Computed values

- GaAl2BP4 (Amm2, #38): GFN1-xTB (tight binding) average volume per atom 19.3 Å³ per atom
- cesium dichlorobromide (R-3m, #166): PBE0 average volume per atom 35.1 Å³ per atom
- LaAg2Al2 (I4/mmm, #139), -1.5% isotropic strain within the (110) plane: PET-MAD-S 1.6 (machine-learned potential) (remark: doubtful: it relaxed to a cell whose proportions differ from the given one's by over 8%) average volume per atom 20.9 Å³ per atom
- Mg2Al2S3Te2 (P-3m1): r2SCAN+D3(BJ) average volume per atom 23.8 Å³ per atom
- ScZn3GaSe6 (R3m, #160): BEEF-vdW average volume per atom 24.9 Å³ per atom
- Cs2PdH6 (Fm-3m, #225): DFT (LDA) average volume per atom 18.2 Å³ per atom
- Y5Ta2O12 (C2/m): DFT-PBEsol average volume per atom 13.2 Å³ per atom
- InGa2NAs2 (Cm): PET-OMat-S (machine-learned potential) average volume per atom 20.6 Å³ per atom